Crystal & Symmetry & Functional & Result \\
\hline
TiV3O & P4mm & r2SCAN & formation energy -1.13 eV per atom \\
Pa$_2$PbC & P$\bar{3}$m1, no. 164 & r2SCAN & largest atomic moment 0.24 μB; magnetisation 0.00 T; size of the spin polarisation at Fermi level 0.00 %; lead of parallel spins over the best other order -6 meV per magnetic atom \\